DFT results

HSE06 run on wurtzite AlN (space group P6₃mc, No. 186), Ca_Al–Mg_Al center, charge +1, spin 3/2, about Cs symmetry, nucleus: Al with 4 N at 1.86 to 1.89 Å, 1.86 Å from the atom with the most spin, mean of 2 alike (remark: a state with opposed spins is lower; the ground state is unsure) finished: quadrupole coupling eQVzz/h of ²⁷Al = -3.68 MHz, field-gradient asymmetry η = 0.82, net spin on the atom (in its Voronoi cell) = -0.002 electrons, net s spin on the atom (in its PAW sphere) = -0.003 electrons, net p spin on the atom (in its PAW sphere) = -0.006 electrons, net d spin on the atom (in its PAW sphere) = 0.004 electrons
r2SCAN on HSE06 geometries run on sapphire (Al₂O₃), Zn_Al–Hᵢ center, charge +2, spin 1, about C1 symmetry, nucleus: Al with 6 O at 1.82 to 2.00 Å, 3.25 Å from the atom with the most spin finished: quadrupole coupling eQVzz/h of ²⁷Al = -2.35 MHz, net spin on the atom (in its Voronoi cell) = -0.008 electrons